hexagonal SiC (carborundum) (P6<sub>3</sub>mc, no. 186), B_Si at a 90° Si-core Shockley partial on the (0001) basal plane, 4H polytype, Burgers vector 1/3⟨1-100⟩, line along ⟨11-20⟩, glide plane (0001), core structure: glide set, with the double-period reconstruction, one defect per 12.3 Å of line | dielectric-dependent r2SCAN hybrid on r2SCAN geometries (remark: the same calculation in r2SCAN missed its lab check in Si) | segregation energy from the bulk (charge state -1) to the dislocation core (charge state +1), Fermi level at mid-gap, sign chosen so that positive means attraction 0.93 eV
cubic Si (elemental silicon) (Fd-3m, no. 227), La on an interstitial site at the 90° Lomer dislocation, Burgers vector 1/2⟨110⟩, line along ⟨110⟩, glide plane (001), core structure: 5/7 ring, one defect per 15.4 Å of line | DFT-r2SCAN (remark: this method missed its lab check; the clean core has a lower form, which was corrected for; the crystal between the cell's cores is strongly sheared) | binding energy to the dislocation in charge state +1 (positive = attractive) 3.97 eV | binding energy to the dislocation in charge state 0 (positive = attractive) 3.99 eV | binding energy to the dislocation in charge state -1 (positive = attractive) 4.14 eV
W (Im-3m), Ag on W's site at the 1/2⟨111⟩ 71° mixed dislocation, Burgers vector 1/2⟨111⟩, line along ⟨111⟩, glide plane (110), one defect per 8.2 Å of line | RPBE on PBEsol geometries (remark: the same calculation in r2SCAN missed its lab check) | segregation energy to the dislocation, sign chosen so that positive means attraction 1.07 eV
GaAs (F-43m), Mn on Ga's site at the As core of the 30° Shockley partial, Burgers vector 1/6⟨112⟩, line along ⟨110⟩, glide plane (111), core structure: glide set, with its core atoms paired along the line, one defect per 16.0 Å of line | dielectric-dependent r2SCAN hybrid on r2SCAN geometries (remark: the same calculation in r2SCAN missed its lab check in Si; includes the potential of a charged line, which depends on the cell) | binding energy to the dislocation in charge state -1 (positive = attractive) 0.55 eV
cubic Mo (molybdenum) (Im-3m, no. 229), Mo-site Mn impurity at the screw dislocation (b = 1/2⟨111⟩), b = 1/2⟨111⟩, ξ ∥ ⟨111⟩, defect repeated periodically every 8.1 Å along the line | RPBE on PBEsol geometries (remark: the same calculation in r2SCAN missed its lab check in other metals) | segregation energy to the dislocation, sign chosen so that positive means attraction 0.37 eV
cubic Ir (iridium) (Fm-3m, no. 225), F interstitial at the 1/2⟨110⟩ edge dislocation, Burgers vector b = 1/2⟨110⟩, ξ = ⟨112⟩, glide on (111), linear defect density of 1 per 9.4 Å | r2SCAN on PBEsol geometries (remark: this method missed its lab check in other metals) | segregation energy to the dislocation, sign chosen so that positive means attraction 3.84 eV
hexagonal GaN (gallium(III) nitride) (P6<sub>3</sub>mc, no. 186), sodium on the gallium sublattice at a threading screw dislocation with b = [0001], b = [0001], u = [0001], lowest-energy core of those found, linear defect density 1/(10.4 Å) | DFT-r2SCAN (remark: this method missed its lab check in Si) | segregation energy from the bulk (charge state -2) to the dislocation core (charge state +1), Fermi level at mid-gap, sign chosen so that positive means attraction 2.96 eV | binding energy to the dislocation in charge state +1 (positive = attractive) 5.08 eV | binding energy to the dislocation in charge state 0 (positive = attractive) 3.88 eV | binding energy to the dislocation in charge state -1 (positive = attractive) 2.80 eV | binding energy to the dislocation in charge state -2 (positive = attractive) 1.86 eV
cubic Rh (metallic rhodium) (Fm-3m, no. 225), In solute substituting for Rh at the edge dislocation with Burgers vector 1/2⟨110⟩, Burgers vector b = 1/2⟨110⟩, ξ = ⟨112⟩, glide on (111), linear defect density of 1 per 9.3 Å | r2SCAN on PBEsol geometries (remark: this method missed its lab check in other metals) | segregation energy to the dislocation, sign chosen so that positive means attraction 0.69 eV